Computed values

CH3C(CH)O adsorbed on Ru(10-15); rev-vdW-DF2; shortest bond from adsorbate C to surface Ru: 2.08 Å; shortest bond from adsorbate O to surface Ru: 2.07 Å; C-H bond length within the adsorbate: 1.10 Å; longest C-C bond length within the adsorbate: 1.50 Å; C-O bond length within the adsorbate: 1.35 Å
CO adsorbed on the clean RuAl(110) surface, adsorbed as the whole molecule, 1.00 per square nanometre; vdW-DF2; shortest bond from adsorbate C to surface Ru: 1.92 Å
1,3-dimethylimidazol-2-ylidene adsorbed on bare RuO2(110), adsorbed as the whole molecule, 0.85 per square nanometre; rev-vdW-DF2; shortest bond from adsorbate C to surface Ru: 2.08 Å